Computed values

HSEsol run on rock-salt PbTe [Fm3̄m] finished: theoretical band-gap energy = 1.01 eV [lab value: band gap = 0.29 eV (NaCl type, at L)]
PBEsol run on zinc-blende ZnO finished: G_VRH = 39.65 GPa, Hill-averaged Young's modulus = 109.0 GPa, C11 = 170.7 GPa, C12 = 132.5 GPa, C44 = 64.35 GPa [lab value: ZnO (P63mc): Young's modulus = 124 GPa (298 K); ZnO (wurtzite, P63mc): shear modulus = 46.3 GPa (single crystal, 298 K, Hill average from single-crystal constants, ultrasonic pulse)]
GW (G₀W₀@PBE) run on orthorhombic SiS₂ [Ibam], (001) biaxial strain, ε = +2.4% finished: theoretical smallest direct gap = 5.009 eV
vdW-DF-cx run on BiPbMnBa [Imm2] (remark: doubtful: it includes the strain energy of another functional's geometry) finished: formation enthalpy = -0.19 eV atom⁻¹
r²SCAN+D4 run on Ga3AlP2As2 [Cm], +1.5% uniaxial strain along [001] finished: lowest zone-center optical phonon frequency (negative if imaginary) = 69.63 cm^-1, mean electronic dielectric constant ε_∞ = 9.649, directionally averaged long-wavelength refractive index = 3.106
HSE06@PBE run on Ge₄S₂SeTe [Pm] finished: theoretical band-gap energy = 0.52 eV
PBEsol run on ZrHf₃CN₃ [Pmm2], (001) in-plane biaxial strain of -3%, no out-of-plane cell relaxation finished: near-Fermi-level density of states (DOS, window half-width ≈ 0.2 eV) = 0.262 states/eV per atom, strain energy per atom = 48.37 meV/atom, mean biaxial stress (tension positive) = -23.53 GPa
revPBE+SOC run on GeSb2Te4, sheet, -1% uniaxial strain along a shortest lattice vector finished: theoretical band-gap energy = 0.57 eV